1. a shorted capacitor of polar (Pca21) HfO2 (001) between W(110) electrodes, 8 cation planes thick, bcc W strained to fit the film, abrupt single-domain model, polarization counted from cubic fluorite, with 1/2 H added for each outermost cation at its top interface, polarized away from the top interface, planes counted from the interface that the polarization points away from: r2SCAN+rVV10 (remark: not checked against measurements) mean cation Bader charge in cation plane 1 2.50 e, mean cation Bader charge in cation plane 2 2.65 e, mean cation Bader charge in cation plane 3 2.65 e, mean cation Bader charge in cation plane 4 2.65 e, mean cation Bader charge in cation plane 5 2.66 e, mean cation Bader charge in cation plane 6 2.66 e
2. a shorted capacitor of polar (Pca21) Hf0.5Zr0.5O2 (001) between Ti-ended TiN(111) electrodes, 8 cation planes thick, ordered alloy, rock-salt TiN strained to fit the film, abrupt single-domain model, polarization counted from cubic fluorite, polarized from bottom to top, with one added H atom between cation planes 6 and 7 from the bottom, one per 79 Å², neutral cell, planes counted from the interface that the polarization points away from: r2SCAN+rVV10 (remark: not checked against measurements; the film became distorted at an interface) mean cation Bader charge in cation plane 1 2.19 e, mean cation Bader charge in cation plane 2 2.67 e, mean cation Bader charge in cation plane 3 2.67 e, mean cation Bader charge in cation plane 4 2.67 e, mean cation Bader charge in cation plane 5 2.67 e, mean cation Bader charge in cation plane 6 2.66 e
3. a shorted capacitor of tetragonal (P4mm) KNbO3 (001) between Ir(001) electrodes, 16 cation planes thick, ending in NbO2 below and KO above, fcc Ir strained to fit the film, abrupt single-domain model, polarized toward the top interface, planes counted from the interface that the polarization points away from: r2SCAN+rVV10 (remark: not checked against measurements) mean cation Bader charge in cation plane 1 2.56 e, mean cation Bader charge in cation plane 2 0.83 e, mean cation Bader charge in cation plane 3 2.84 e, mean cation Bader charge in cation plane 4 0.83 e, mean cation Bader charge in cation plane 5 2.85 e, mean cation Bader charge in cation plane 6 0.83 e
4. a shorted capacitor of polar (Pca21) ZrO2 (001) between W(110) electrodes, 8 cation planes thick, bcc W strained to fit the film, abrupt single-domain model, polarization counted from cubic fluorite, with 1/2 F added for each outermost cation at its top interface, polarized away from the top interface, planes counted from the interface that the polarization points away from: r2SCAN+rVV10 (remark: not checked against measurements) mean cation Bader charge in cation plane 1 2.59 e, mean cation Bader charge in cation plane 2 2.68 e, mean cation Bader charge in cation plane 3 2.68 e, mean cation Bader charge in cation plane 4 2.68 e, mean cation Bader charge in cation plane 5 2.68 e, mean cation Bader charge in cation plane 6 2.68 e
5. shorted capacitor of tetragonal (P4mm) PbTiO₃ (001) on SrO-ended SrRuO₃(001) and under Pd(001), 17 cation planes, TiO₂-terminated, cubic perovskite SrRuO₃ and fcc Pd electrodes strained to the film, abrupt single-domain model, P down, planes numbered from the top interface: r2SCAN+rVV10 (remark: not checked against measurements) mean cation Bader charge in cation plane 1 2.23 e, mean cation Bader charge in cation plane 2 1.44 e, mean cation Bader charge in cation plane 3 2.30 e, mean cation Bader charge in cation plane 4 1.43 e, mean cation Bader charge in cation plane 5 2.31 e, mean cation Bader charge in cation plane 6 1.43 e
6. (111)-oriented polar orthorhombic ZrO₂ (space group Pca2_1) between short-circuited (0001)-oriented ruthenium electrodes, 6 cation planes thick, hcp Ru strained to fit the film, abrupt single-domain model, polarization counted from cubic fluorite, with 1/2 O added for each outermost cation at its top interface, polarized away from the top interface, planes counted from the interface that the polarization points away from: r2SCAN+rVV10 (remark: not checked against measurements) mean cation Bader charge in cation plane 1 2.65 e, mean cation Bader charge in cation plane 2 2.69 e, mean cation Bader charge in cation plane 3 2.68 e, mean cation Bader charge in cation plane 4 2.68 e, mean cation Bader charge in cation plane 5 2.68 e, mean cation Bader charge in cation plane 6 2.53 e
7. orthorhombic (Pca2_1) HfO₂(001) ferroelectric capacitor with Ti-terminated TiN(111) electrodes at zero bias, 8 cation planes thick, rock-salt TiN strained to fit the film, abrupt single-domain model, polarization counted from cubic fluorite, with 1/2 F added for each outermost cation at its top interface, polarized away from the top interface, planes counted from the interface that the polarization points away from: r2SCAN+rVV10 (remark: not checked against measurements) mean cation Bader charge in cation plane 1 2.41 e, mean cation Bader charge in cation plane 2 2.66 e, mean cation Bader charge in cation plane 3 2.66 e, mean cation Bader charge in cation plane 4 2.66 e, mean cation Bader charge in cation plane 5 2.66 e, mean cation Bader charge in cation plane 6 2.65 e
8. (111)-oriented polar orthorhombic HfO₂ (space group Pca2_1) between short-circuited (0001)-oriented ruthenium electrodes, 6 cation planes thick, hcp Ru strained to fit the film, abrupt single-domain model, polarization counted from cubic fluorite, with 1/2 O removed and 1/2 N added for each outermost cation at its top interface, polarized away from the top interface, planes counted from the interface that the polarization points away from: r2SCAN+rVV10 (remark: not checked against measurements) mean cation Bader charge in cation plane 1 2.53 e, mean cation Bader charge in cation plane 2 2.66 e, mean cation Bader charge in cation plane 3 2.66 e, mean cation Bader charge in cation plane 4 2.66 e, mean cation Bader charge in cation plane 5 2.66 e, mean cation Bader charge in cation plane 6 2.51 e
9. wurtzite-phase Al₀.₆₇Sc₀.₃₃N (0001) layer between two grounded Ti-terminated TiN (111) contacts, 8 cation planes thick, ordered alloy with zigzag chains of the rarer cation, rock-salt TiN strained to fit the film, abrupt single-domain model, polarized from bottom to top, with one N moved from the film's outermost layer into the electrode at the top interface, one per 55 Å², neutral cell, planes counted from the interface that the polarization points away from: r2SCAN+rVV10 (remark: not checked against measurements; the electrode is strained by up to 5.6%) mean cation Bader charge in cation plane 1 2.15 e, mean cation Bader charge in cation plane 2 2.23 e, mean cation Bader charge in cation plane 3 2.23 e, mean cation Bader charge in cation plane 4 2.23 e, mean cation Bader charge in cation plane 5 2.23 e, mean cation Bader charge in cation plane 6 2.23 e
10. (001)-oriented polar orthorhombic HfO₂ (space group Pca2_1) between short-circuited (110)-oriented molybdenum electrodes, 8 cation planes thick, bcc Mo strained to fit the film, abrupt single-domain model, polarization counted from cubic fluorite, with 1/2 O removed for each outermost cation at its top interface, polarized toward the top interface, planes counted from the interface that the polarization points away from: r2SCAN+rVV10 (remark: not checked against measurements) mean cation Bader charge in cation plane 1 2.43 e, mean cation Bader charge in cation plane 2 2.66 e, mean cation Bader charge in cation plane 3 2.66 e, mean cation Bader charge in cation plane 4 2.66 e, mean cation Bader charge in cation plane 5 2.66 e, mean cation Bader charge in cation plane 6 2.65 e
11. (001)-oriented polar orthorhombic Hf₀.₅Zr₀.₅O₂ (space group Pca2_1) between short-circuited (110)-oriented molybdenum electrodes, 8 cation planes thick, ordered alloy, bcc Mo strained to fit the film, abrupt single-domain model, polarization counted from cubic fluorite, with Mg in place of all the outermost cations and 1 O removed for each outermost cation at its top interface, polarized toward the top interface, planes counted from the interface that the polarization points away from: r2SCAN+rVV10 (remark: not checked against measurements; the film became distorted at an interface) mean cation Bader charge in cation plane 1 2.46 e, mean cation Bader charge in cation plane 2 2.67 e, mean cation Bader charge in cation plane 3 2.67 e, mean cation Bader charge in cation plane 4 2.67 e, mean cation Bader charge in cation plane 5 2.67 e, mean cation Bader charge in cation plane 6 2.67 e
12. shorted capacitor of polar (Pca21) Hf0.5Zr0.5O2 (001) on Ti-ended TiN(111) and under Pd(111), 8 cation planes thick, ordered alloy, rock-salt TiN and fcc Pd strained to fit the film, abrupt single-domain model, polarization counted from cubic fluorite, polarized away from the top interface, planes counted from the interface that the polarization points away from: r2SCAN+rVV10 (remark: not checked against measurements; the top electrode is strained by up to 5.4%; the film became distorted at an interface) mean cation Bader charge in cation plane 1 2.57 e, mean cation Bader charge in cation plane 2 2.67 e, mean cation Bader charge in cation plane 3 2.67 e, mean cation Bader charge in cation plane 4 2.67 e, mean cation Bader charge in cation plane 5 2.67 e, mean cation Bader charge in cation plane 6 2.65 e